## AuCs2H in R-3m
WC results
remark: without LO-TO splitting
highest zone-center phonon frequency: 529 cm⁻¹

## Fe2CoIr6 in P-31m
DFT-r2SCAN results
remark: doubtful; without LO-TO splitting
highest zone-center phonon frequency: 288 cm⁻¹